DFT results

formula & system & theory & Hirshfeld spin population on the cyclopentadienyl ligand & Hirshfeld spin population on the methyl ligand & lowest Hirshfeld spin population on one carbonyl ligand & highest Hirshfeld spin population on one carbonyl ligand \\
\hline
gaseous FeCpMe(CO)2⁺ & doublet, cation of: dicarbonyl(cyclopentadienyl)(methyl)iron & ωB97X-D3(BJ) & -0.02 & 0.00 & -0.02 & 0.01 \\